According to PBEsol on HSE06 geometries, Zn_In in InGaZnO4 [P2/m] (Ga and Zn ordered in rows, charge 0, spin 1/2, on the In site with 6 O at a mean 2.19 Å, about C2h symmetry, nucleus: In with 6 O at 2.16 to 2.23 Å, 2.18 Å from the atom with the most spin, mean of 2 alike) has a ¹¹⁵In nuclear quadrupole coupling constant of 184 MHz and a local spin population from Voronoi analysis of -0.002 electrons. At the r2SCAN on HSE06 geometries level, Ni_In in bixbyite In2O3 (charge 0, spin 1/2, on the In site with 6 O at a mean 2.18 Å, about Ci symmetry, nucleus: In with 6 O at 2.13 to 2.24 Å, 3.27 Å from the atom with the most spin, mean of 2 alike) shows a ¹¹⁵In nuclear quadrupole coupling constant of 131 MHz and a local spin population from Voronoi analysis of 0.001 electrons.